DFT results

NiZnSn2 in P-3m1, -3% biaxial strain in the (0001) plane / DFT (PBE) (remark: doubtful) / strain energy per atom 17.89 meV atom⁻¹